Calculated properties

We ran harmonic transition-state theory on RPBE//rev-vdW-DF2 on the dissociation of adsorbed CHCHCHCHC to adsorbed CHCHCHC and CH on Si-terminated TiSi(210) (lattice constants b < c < a) (remark: the barrier may be too low, as DFT didn't follow the whole path) and found that its log10(k1/s⁻¹), forward step, T = 200 °C is 0.3, its log10(k1/s⁻¹), forward step, T = 300 °C is 2.5, its log10(k1/s⁻¹), forward step, T = 400 °C is 4.1 and its 300 °C reverse rate constant per site at unit coverages, log10(k/s⁻¹) is 2.3.

When O interstitial at the Σ27 boundary joining (1 -4 1) and (-11 -4 5) planes of two bcc Mo grains, asymmetric, misorientation 35.4° (site 83 of 87, sorted from most to least stable with an ML potential, 0.79 solute atoms nm⁻²) is calculated with r2SCAN (remark: not checked against measurements; it moved off that site as it relaxed), the solute segregation energy with respect to the most stable solute site in bulk Mo (negative for attraction) is -0.88 eV.

We ran scalar-relativistic Hartree-Fock on the Al–Ge pair (neutral atoms, isolated) (lowest electronic state found, head-on collision, vs. center-of-mass energy) (remark: not checked against measurements) and found that its closest-approach distance at 1 eV is 1.907 Å, its closest-approach distance at 3 eV is 1.776 Å, its closest-approach distance at 10 eV is 1.514 Å, its closest-approach distance at 30 eV is 1.218 Å, its closest-approach distance at 100 eV is 0.909 Å and its closest-approach distance at 300 eV is 0.690 Å.

We ran r2SCAN on r2SCAN+rVV10 geometries on a C atom (in C2H5O3Zn; bonded to 2 H, O and C) of the adsorbed product of the step O-ZnEt* + O3 → O-Zn(OOOEt)* (earlier: ZnEt2 binds at O-H and loses Et as C2H6) on ZnO(0001) (wurtzite, hydroxylated, 5.6 bridging OH/nm²) (at a coverage of 0.92/nm²) (remark: the slab has an unscreened polarization field; the product may have lower forms) and found that its ground-state partial charge on C from Bader analysis is 0.45 e, its Bader charge on core-ionised C, counting the hole's positive charge is -0.61 e and its core-hole-induced increase in the adsorbate's Bader electron count (overestimates CT) is 0.13.

We ran B2GP-PLYP-D3(BJ)//ωB97X-D3(BJ) on gaseous In(NEtMe)2 (name: bis(ethylmethylamido)indium) (remark: not checked against measurements) and found that its vertical ionization energy is 6.94 eV, its EA (vertical) is 1.40 eV, its electron affinity E(optimized neutral) − E(optimized anion) is 1.96 eV and its anion vertical detachment energy is 2.18 eV.

We ran r2SCAN on C at the Ru(0001)/N-terminated WC-type TaN(0001) coincidence interface (1.01 nm² of interface per solute atom, surface cell ratio 16:13, relative rotation 13.9°, residual TaN strain 2.2% / 2.2%) (remark: not checked against measurements; an idealized interface, with no sites tried inside the TaN) and found that its segregation energy at the most stable site, relative to an interstitial site in bulk Ru (negative = favorable segregation) is -0.62 eV.

We ran rev-vdW-DF2 on CH3CHCH2 on Si-terminated C54-TiSi2(111) and found that its shortest interfacial C–Si bond, adsorbate C to surface Si is 1.96 Å, its shortest interfacial C–Ti bond, adsorbate C to surface Ti is 2.55 Å, its maximum C-H bond length within the adsorbate is 1.12 Å and its intramolecular C–C bond length of the adsorbed species is 1.53 Å.

We ran PBE0-D3(BJ) on the gas-phase reaction Te(OEt)2 → Te(OH)(OEt) + C2H4 and found that its magnitude of the imaginary frequency at the transition state is 1683 cm^-1, its C···H separation in the TS structure for the bond undergoing scission is 1.393 Å, its O···C separation in the TS structure for the bond undergoing scission is 1.909 Å and its transition-state O-H bond length (bond being formed) is 1.248 Å.

We ran PBEsol on a perovskite-type SrTiO3/SrHfO3 superlattice with (111) interfaces (cation planes per layer: 3/1, stress: 0, space group: P-1, axes: pseudocubic, a ≤ b ≤ c) (remark: the same calculation in PBEsol on the r2SCAN+rVV10 structure missed its lab check) and found that its ion-clamped dielectric constant in the a direction is 5.75, its high-frequency dielectric constant along b is 5.72 and its optical-frequency dielectric constant for E ∥ c is 5.76.

When SiClCH3(ads) on PtSi(011) (b < a < c setting) with outermost Si layer is calculated with rev-vdW-DF2, the net atoms-in-molecules (AIM) charge of the adsorbate is 0.34 e, the work-function difference between the surface with and without the adsorbate, one adsorbate per 1.58 nm² is -0.02 eV and the upper end of the adsorbate's harmonic vibrational spectrum is 3031 cm^-1.

When Hf0.5Zr0.5O2:Ca (Pca2₁, 3.12% cation-site substitution, 1.56% of O sites vacant for charge balance) ((111) layer biaxially strained by -3%, one Zr16Hf15CaO63 quasirandom cell, no configurational averaging) is calculated with r2SCAN+rVV10 (remark: not checked against measurements), the a-axis lattice constant is 5.185 Å, the b-axis lattice parameter is 4.999 Å and the lattice parameter c is 5.040 Å.

When gaseous SeS (name: selenium monosulfide) is calculated with ωB97M-V//ωB97X-D3(BJ), the Se(4p) character of the attached electron's orbital at the anion's equilibrium geometry is 53 %, the S(3p) character of the attached electron's orbital at the anion's equilibrium geometry is 45 % and the √⟨r²⟩ of the excess-electron orbital at the anion's equilibrium structure is 1.9 Å.